Q: What does rev-vdW-DF2 give for La_W defect in a free-standing 2H-WS2 monolayer (remark: a further charge may be stable)?
A: The stable charge state at midgap Fermi level is -1 e.

Q: What does r²SCAN+rVV10 give for substitutional Nb on the Mo site next to Te vacancy in freestanding 2H-MoTe2 monolayer?
A: The stable charge state at midgap Fermi level is -1 e.

Task: estimate the rev-vdW-DF2 result for a vacancy of Pt in free-standing monolayer 1T-PtSe2.
Answer: stable charge state at midgap Fermi level 0.00 e

Task: estimate the rev-vdW-DF2 result for chlorine atom replacing oxygen in a free-standing SnO monolayer.
Answer: stable charge state at midgap Fermi level 1 e

Task: estimate the rev-vdW-DF2 result for Ti on B's site in free-standing monolayer h-BN.
Answer: stable charge state at midgap Fermi level 0.00 e

Q: What does r²SCAN+rVV10 give for an adatom of S on free-standing monolayer PdS2 (pentagonal)?
A: The stable charge state at midgap Fermi level is 0.00 e.

Task: estimate the rev-vdW-DF2 result for Os_W defect in a free-standing 2H-WSe2 monolayer.
Answer: stable charge state at midgap Fermi level 0.00 e

Q: What does dielectric-dependent range-separated hybrid r²SCAN give for isolated nickel adatom on an unsupported phosphorene monolayer?
A: The stable charge state at midgap Fermi level is 0.00 e, the stable charge state, max. is 1 e and the most negative thermodynamically stable charge is 0.00 e.

Task: estimate the r²SCAN+rVV10 result for substitutional Fe on the Mo site next to S vacancy in freestanding 2H-MoS2 monolayer.
Answer: stable charge state at midgap Fermi level 0.00 e

Task: estimate the HSE06 result for substrate-free 1L-InSe with one adsorbed C atom.
Answer: stable charge state at midgap Fermi level 0.00 e, stable charge state, max. 1 e and most negative thermodynamically stable charge -1 e

Q: What does dielectric-dependent range-separated hybrid r²SCAN give for substitutional Se on the Sn site in a freestanding puckered SnSe monolayer?
A: The stable charge state at midgap Fermi level is -2 e, the stable charge state, max. is 2 e and the most negative thermodynamically stable charge is -2 e.

Task: estimate the dielectric-dependent range-separated hybrid r²SCAN result for Al on Hf's site in free-standing monolayer 1T-HfS2.
Answer: stable charge state at midgap Fermi level -1 e, stable charge state, max. 1 e and most negative thermodynamically stable charge -1 e